Calculated properties

Crystal, Symmetry, System, Method, Result
Ti2Ba3O7, "Fmm2, orthorhombic", at 300 K, r2SCAN meta-GGA, 50% thermal conductivity accumulation frequency at 100 nm grain size 68 cm^-1; 90% thermal conductivity accumulation frequency at 100 nm grain size 318 cm^-1
Bi3LaS6, "P2_1/m, monoclinic", -, HSE06 with spin–orbit coupling, ni at 900 K 6.1e+16 cm⁻³
Zn3HgSe4, "Pmn2_1, orthorhombic", -, r2SCAN+rVV10 and r2SCAN, position of the strongest infrared absorption band 186 cm^-1; intensity of the strongest IR band 242 km/mol; sum of IR intensities 1374 km/mol; highest infrared-active longitudinal optical mode frequency 244 cm^-1
BaCrP2O7, P-1, -, r2SCAN+U, one-dimensional r.m.s. amplitude of vibration of barium atoms at 298 K 0.097 Å; one-dimensional r.m.s. amplitude of vibration of chromium atoms at 298 K 0.095 Å; one-dimensional r.m.s. amplitude of vibration of phosphorus atoms at 298 K 0.083 Å; one-dimensional r.m.s. amplitude of vibration of oxygen atoms at 298 K 0.107 Å